DFT results

| Crystal | Symmetry | Case | Theory | Remark | Surface energy [J/m2] | expt. |
|---|---|---|---|---|---|---|
| β-LiPb | Pm-3m | (110) surface, 9.9 Å film | GGA-PBEsol | - | 0.55 | - |
| Al2CS | R3m | (11-20) surface, 6.9 Å film | GGA-PBE | - | 1.17 | - |
| (11-20) trigonal ordered In0.25Al0.75N surface | P3m1 | film thickness 8.0 Å | GGA-PBE | doubtful: it includes the strain energy of another functional's geometry | 1.63 | - |
| δ′-NbN | P63/mmc | (11-20) surface, 8.9 Å film | PET-OMat-S (machine-learned potential) | - | 2.26 | - |
| stishovite (SiO2) | P42/mnm | (100) surface, 14.7 Å film | AM05 | doubtful: it includes the strain energy of another functional's geometry | 1.39 | SiO2 (amorphous): mean surface energy 0.26 J/m² (296 K, total surface energy (enthalpy), heat of solution) |
| (010) monoclinic ordered NbAs0.75P0.25 surface | Cm | film thickness 3.4 Å | r²SCAN | - | 1.85 | - |
| (10-11) ilmenite-type ZnSnO3 surface | R-3 | film thickness 8.9 Å | rigid-ion Morse (force field) | - | 2.50 | - |
| ε-Ti2N | P42/mnm | (001) surface, 4.5 Å film | GGA-PBEsol | - | 2.91 | - |